r²SCAN+rVV10 gives C<sub>16</sub>H<sub>12</sub>F<sub>4</sub>N<sub>2</sub> (P2<sub>1</sub>/c, monoclinic) a per-atom electron population of the occupied C(2p) states of 2.7, an occupied C 2p band center relative to the valence band maximum of -4.78 eV, a per-atom electron population of the occupied H(1s) states of 0.7, an occupied H 1s band center relative to the valence band maximum of -5.28 eV, a per-atom electron population of the occupied N(2p) states of 3.6 and an occupied N 2p band center relative to the valence band maximum of -2.66 eV.
DFT-r2SCAN predicts that CoNi<sub>2</sub>Zn intermetallic (Cmmm, orthorhombic) has a per-atom electron population of the occupied Co(3d) states of 7.7, a DOS-weighted average of E − E<sub>F</sub> over occupied Co 3d states of -2.99 eV, a per-atom electron population of the occupied Ni(3d) states of 8.9, a DOS-weighted average of E − E<sub>F</sub> over occupied Ni 3d states of -2.04 eV, a per-atom electron population of the occupied Zn(3d) states of 10 and a DOS-weighted average of E − E<sub>F</sub> over occupied Zn 3d states of -7.56 eV.
r²SCAN+rVV10 predicts that PrAuBi<sub>2</sub> intermetallic (P4/nmm, tetragonal) has a per-atom electron population of the occupied Pr(5d) states of 2.3, a DOS-weighted average of E − E<sub>F</sub> over occupied Pr 5d states of -2.57 eV, a per-atom electron population of the occupied Au(5d) states of 9.7, a DOS-weighted average of E − E<sub>F</sub> over occupied Au 5d states of -4.73 eV, a per-atom electron population of the occupied Bi(6s) states of 1.8 and a DOS-weighted average of E − E<sub>F</sub> over occupied Bi 6s states of -11.11 eV.
r²SCAN+U+rVV10 gives K<sub>2</sub>CdFeCl<sub>6</sub> (potassium cadmium iron chloride) (P-1, triclinic) a per-atom electron population of the occupied K(3p) states of 6.0, an occupied K 3p band center relative to the valence band maximum of -12.32 eV, a per-atom electron population of the occupied Cd(4d) states of 10, an occupied Cd 4d band center relative to the valence band maximum of -7.62 eV, a per-atom electron population of the occupied Fe(3d) states of 6.2 and an occupied Fe 3d band center relative to the valence band maximum of -3.49 eV.
r²SCAN+rVV10 predicts that K3Y3TiSe8 (R-3m) has a per-atom electron population of the occupied K(3p) states of 6.0, an occupied K 3p band center relative to the valence band maximum of -13.36 eV, a per-atom electron population of the occupied Y(4d) states of 1.8, a per-atom electron population of the occupied Ti(3d) states of 2.5, an occupied Ti 3d band center relative to the valence band maximum of -2.30 eV and a per-atom electron population of the occupied Se(4p) states of 4.8.
DFT-r2SCAN predicts that Sr<sub>2</sub>CmOsO<sub>6</sub> (P2<sub>1</sub>/c, monoclinic) has a per-atom electron population of the occupied O(2p) states of 5.0 and an occupied O 2p band center relative to the valence band maximum of -3.56 eV.
DFT-r2SCAN gives Zn<sub>3</sub>Sn<sub>2</sub>O<sub>7</sub> (zinc tin oxide) (Cmc2<sub>1</sub>, orthorhombic) a per-atom electron population of the occupied O(2p) states of 5.2 and an occupied O 2p band center relative to the valence band maximum of -2.49 eV.
DFT-r2SCAN predicts that Cd<sub>6</sub>PdO<sub>8</sub> (cadmium palladium oxide) (Fm-3m, cubic) has a per-atom electron population of the occupied Cd(4d) states of 9.9, an occupied Cd 4d band center relative to the valence band maximum of -7.05 eV, a per-atom electron population of the occupied Pd(4d) states of 7.9, an occupied Pd 4d band center relative to the valence band maximum of -3.68 eV, a per-atom electron population of the occupied O(2p) states of 5.2 and an occupied O 2p band center relative to the valence band maximum of -2.69 eV.
DFT-r2SCAN gives Li<sub>4</sub>Hg<sub>3</sub>Bi intermetallic (I4/mmm, tetragonal) a per-atom electron population of the occupied Hg(5d) states of 10, a DOS-weighted average of E − E<sub>F</sub> over occupied Hg 5d states of -7.54 eV, a per-atom electron population of the occupied Bi(6s) states of 1.8, a DOS-weighted average of E − E<sub>F</sub> over occupied Bi 6s states of -10.87 eV, a per-atom electron population of the occupied Bi(6p) states of 4.5 and a DOS-weighted average of E − E<sub>F</sub> over occupied Bi 6p states of -2.23 eV.
DFT-r2SCAN predicts that Mn3Ga (Fm-3m) has a per-atom electron population of the occupied Mn(3d) states of 5.6, a DOS-weighted average of E − E<sub>F</sub> over occupied Mn 3d states of -3.46 eV, a per-atom electron population of the occupied Ga(4s) states of 1.4, a DOS-weighted average of E − E<sub>F</sub> over occupied Ga 4s states of -7.39 eV, a per-atom electron population of the occupied Ga(4p) states of 3.2 and a DOS-weighted average of E − E<sub>F</sub> over occupied Ga 4p states of -3.38 eV.
r²SCAN+rVV10 gives C<sub>6</sub>H<sub>6</sub>I<sub>2</sub>N<sub>2</sub>O (P-1, triclinic) a per-atom electron population of the occupied N(2p) states of 3.8, an occupied N 2p band center relative to the valence band maximum of -5.44 eV, a per-atom electron population of the occupied I(5p) states of 5.0 and an occupied I 5p band center relative to the valence band maximum of -1.30 eV.
DFT-r2SCAN gives Y<sub>2</sub>Ni<sub>2</sub>Pt<sub>5</sub>Al intermetallic (P4/mbm, tetragonal) a per-atom electron population of the occupied Al(3p) states of 2.2 and a DOS-weighted average of E − E<sub>F</sub> over occupied Al 3p states of -3.61 eV.